Simulation summary

Crystal	System	Functional	Remark	Result
one Cl atom on free-standing graphene with a single C vacancy	-	transition-state theory on RPBE-D3(0) on r²SCAN+rVV10 geometries	not checked against measurements; the atom probably desorbs more easily than it passes; rough, by a factor of ten or more; no tunnelling	log10 of the rate of crossing the barrier through the sheet in s⁻¹ (from where it lands, 25 °C) -66.0; log10 of the rate of crossing the barrier through the sheet in s⁻¹ (from where it lands, 400 °C) -22.4
one Ar atom on free-standing monolayer h-BN with a divacancy	-	transition-state theory on RPBE-D3(0) on r²SCAN+rVV10 geometries	not checked against measurements; bonds of the sheet break open; rough, by a factor of ten or more; no tunnelling	log10 of the rate of crossing the barrier through the sheet in s⁻¹ (per opening, from the gas at 1 bar, 25 °C) -52.7; log10 of the rate of crossing the barrier through the sheet in s⁻¹ (per opening, from the gas at 1 bar, 400 °C) -20.1
one HF molecule on free-standing graphene with a divacancy whose 4 rim atoms are replaced by O	-	transition-state theory on rev-vdW-DF2 on r²SCAN+rVV10 geometries	not checked against measurements; rough, by a factor of ten or more; no tunnelling	log10 of the rate of crossing the barrier through the sheet in s⁻¹ (per opening, from the gas at 1 bar, 25 °C) -48.5; log10 of the rate of crossing the barrier through the sheet in s⁻¹ (per opening, from the gas at 1 bar, 400 °C) -18.9
one NH3 molecule on free-standing pristine hexagonal bilayer SiO2	-	transition-state theory on r²SCAN+rVV10	not checked against measurements; rough, by a factor of ten or more; no tunnelling	log10 of the rate of crossing the barrier through the sheet in s⁻¹ (per opening, from the gas at 1 bar, 25 °C) -9.7; log10 of the prefactor for crossing the barrier through the sheet in s⁻¹ (per opening, from the gas at 1 bar, 25 °C) 3.5; log10 of the rate of crossing the barrier through the sheet in s⁻¹ (per opening, from the gas at 1 bar, 400 °C) -1.3; log10 of the prefactor for crossing the barrier through the sheet in s⁻¹ (per opening, from the gas at 1 bar, 400 °C) 4.5
one S atom on free-standing monovacancy (V_C) graphene	-	transition-state theory on HSE06-D3(BJ) on r²SCAN+rVV10 geometries	not checked against measurements; only between two bound sites, not for getting free; rough, by a factor of ten or more; no tunnelling	log10 of the rate of crossing the barrier through the sheet in s⁻¹ (from where it lands, 25 °C) -28.4; log10 of the rate of crossing the barrier through the sheet in s⁻¹ (from where it lands, 400 °C) -5.4
one Ar atom on free-standing graphene with a six-atom hole (one ring)	-	transition-state theory on RPBE-D3(0) on r²SCAN+rVV10 geometries	not checked against measurements; rough, by a factor of ten or more; no tunnelling	log10 of the rate of crossing the barrier through the sheet in s⁻¹ (per opening, from the gas at 1 bar, 25 °C) -3.8; log10 of the rate of crossing the barrier through the sheet in s⁻¹ (per opening, from the gas at 1 bar, 400 °C) 1.9
single Br atom on freestanding pristine 1L h-BN	-	transition-state theory on r²SCAN+rVV10	not checked against measurements; bonds of the sheet break open; the atom probably desorbs more easily than it passes; rough, by a factor of ten or more; no tunnelling	log10 of the rate of crossing the barrier through the sheet in s⁻¹ (from where it lands, 25 °C) -168.0; log10 of the prefactor for crossing the barrier through the sheet in s⁻¹ (from where it lands, 25 °C) 11.0; log10 of the rate of crossing the barrier through the sheet in s⁻¹ (from where it lands, 400 °C) -68.2; log10 of the prefactor for crossing the barrier through the sheet in s⁻¹ (from where it lands, 400 °C) 11.1
single Ne atom interacting with a perfect free-standing graphene monolayer	-	transition-state theory on RPBE-D3(0) on r²SCAN+rVV10 geometries	not checked against measurements; bonds of the sheet break open; rough, by a factor of ten or more; no tunnelling	log10 of the rate of crossing the barrier through the sheet in s⁻¹ (per opening, from the gas at 1 bar, 25 °C) -249.3; log10 of the rate of crossing the barrier through the sheet in s⁻¹ (per opening, from the gas at 1 bar, 400 °C) -107.1
one CO2 molecule on free-standing monolayer h-BN with a ten-atom hole (two fused rings) whose 8 rim atoms each carry one H	the relaxed defect's two sides differ, and one is called the upper	transition-state theory on RPBE-D3(0) on r²SCAN+rVV10 geometries	not checked against measurements; rough, by a factor of ten or more; no tunnelling	log10 of the rate of crossing the barrier through the sheet in s⁻¹ (per opening, from the gas at 1 bar, 25 °C) 6.8; log10 of the rate of crossing the barrier through the sheet in s⁻¹ (per opening, from the gas at 1 bar, 400 °C) 6.4
S/h-BN (one atom on a free-standing monolayer with a single N vacancy)	the relaxed defect's two sides differ, and one is called the upper	transition-state theory on r²SCAN+rVV10	not checked against measurements; only between two bound sites, not for getting free; leaving the opening costs more; rough, by a factor of ten or more; no tunnelling	log10 of the rate of crossing the barrier through the sheet in s⁻¹ (from where it lands from above, 25 °C) -18.9; log10 of the prefactor for crossing the barrier through the sheet in s⁻¹ (from where it lands from above, 25 °C) 12.4; log10 of the rate of crossing the barrier through the sheet in s⁻¹ (from where it lands from above, 400 °C) -1.3; log10 of the prefactor for crossing the barrier through the sheet in s⁻¹ (from where it lands from above, 400 °C) 12.5
one Se atom on free-standing monolayer h-BN with a single N vacancy	the relaxed defect's two sides differ, and one is called the upper	transition-state theory on rev-vdW-DF2 on r²SCAN+rVV10 geometries	not checked against measurements; only between two bound sites, not for getting free; leaving the opening costs more; rough, by a factor of ten or more; no tunnelling	log10 of the rate of crossing the barrier through the sheet in s⁻¹ (from where it lands from above, 25 °C) -45.7; log10 of the rate of crossing the barrier through the sheet in s⁻¹ (from where it lands from above, 400 °C) -13.4
single carbon atom on a suspended single-layer 1H-WS2 membrane with one sulfur atom missing from its upper side	-	transition-state theory on HSE06-D3(BJ) on r²SCAN+rVV10 geometries	not checked against measurements; bonds of the sheet break open; only between two bound sites, not for getting free; rough, by a factor of ten or more; no tunnelling	log10 of the rate of crossing the barrier through the sheet in s⁻¹ (from where it lands from above, 25 °C) -76.3; log10 of the rate of crossing the barrier through the sheet in s⁻¹ (from where it lands from above, 400 °C) -26.5
one He atom on free-standing monolayer h-BN with a six-atom hole (one ring) whose 6 rim atoms each carry one H	-	transition-state theory on HSE06-D3(BJ) on r²SCAN+rVV10 geometries	not checked against measurements; rough, by a factor of ten or more; no tunnelling	log10 of the rate of crossing the barrier through the sheet in s⁻¹ (per opening, from the gas at 1 bar, 25 °C) -2.0; log10 of the rate of crossing the barrier through the sheet in s⁻¹ (per opening, from the gas at 1 bar, 400 °C) 3.1
one Cl atom on free-standing monolayer h-BN with a divacancy	-	transition-state theory on HSE06-D3(BJ) on r²SCAN+rVV10 geometries	not checked against measurements; bonds of the sheet break open; only between two bound sites, not for getting free; leaving the opening costs more; rough, by a factor of ten or more; no tunnelling	log10 of the rate of crossing the barrier through the sheet in s⁻¹ (from where it lands, 25 °C) -0.1; log10 of the rate of crossing the barrier through the sheet in s⁻¹ (from where it lands, 400 °C) 6.9
one Br atom on freestanding N-doped porous graphene (one C₆ ring removed, N substituting for the 6 rim atoms)	-	transition-state theory on RPBE-D3(0) on r²SCAN+rVV10 geometries	not checked against measurements; may not be converged; the atom probably desorbs more easily than it passes; rough, by a factor of ten or more; no tunnelling	log10 of the rate of crossing the barrier through the sheet in s⁻¹ (from where it lands, 25 °C) -0.3; log10 of the rate of crossing the barrier through the sheet in s⁻¹ (from where it lands, 400 °C) 6.6
one He atom on free-standing graphene with a six-atom hole (one ring) whose 6 rim atoms each carry one H	-	transition-state theory on RPBE-D3(0) on r²SCAN+rVV10 geometries	not checked against measurements; rough, by a factor of ten or more; no tunnelling	log10 of the rate of crossing the barrier through the sheet in s⁻¹ (per opening, from the gas at 1 bar, 25 °C) 0.0; log10 of the rate of crossing the barrier through the sheet in s⁻¹ (per opening, from the gas at 1 bar, 400 °C) 3.9